Calculated properties

With anisotropic Eliashberg theory in r²SCAN, we obtain for PtCuAl₂ in Fm3̄m, No. 225 a T_c (anisotropic Eliashberg, r2SCAN) of 0.4 K. Calculations on NaAlI4 in Pmn21 with r²SCAN yield a high-frequency dielectric constant of 3.36.